First-principles data

According to MACE-MPA-0 (machine-learned potential), Li₂CaTiO₄ (I-42m) has a cell volume per atom of 12 Å³ per atom.
According to MEAM (force field), B2 TiCo (Pm-3m) (+2% biaxial strain in the (110) plane) has a cell volume per atom of 13 Å³ per atom.
According to BEEF-vdW, AgCuAl2 (Pmm2) has a cell volume per atom of 15 Å³ per atom.
According to DFT-r2SCAN, Ag₂ZnSnS₄ (I-42m) (+0.5% biaxial strain in the (001) plane) has a cell volume per atom of 23 Å³ per atom.
At the DFT (LDA) level, AgZnGaTe₃ (P1) shows a cell volume per atom of 29 Å³ per atom.
At the DFT-PBEsol level, NbRhCu (I4mm) shows a cell volume per atom of 14 Å³ per atom.
At the r²SCAN+D4 level, MgZn₃S₃Te (Pmn2₁) shows a cell volume per atom of 22 Å³ per atom.
According to HISS, Ca₄PtPd (C2/m) has a cell volume per atom of 34 Å³ per atom.
According to SCAN, SnSi3 (P3m1) (at 4 GPa) has a cell volume per atom of 22 Å³ per atom.
At the DFT-PBEsol level, Sc₃Te₂Se (P-3m1) (-1.5% uniaxial strain along [0001]) shows a cell volume per atom of 23 Å³ per atom.
At the DFT-r2SCAN level, BaPdZn₂Ge (Imm2) (at 2 GPa) shows a cell volume per atom of 21 Å³ per atom.
According to DFT (LDA), Ti2PtPdIn2 (P-6m2) has a cell volume per atom of 16 Å³ per atom.